DFT (r2SCAN) gives an O vacancy near the interface of nitrided SiO2 on 4H-SiC(11-20) (3.4 Å deep in the a-SiO2 layer measured from interface 1, bonded to 2 Si) (remark: one site in one model; shallow levels aren't counted) a stable charge across the gap of 4H-SiC of 0.00 e.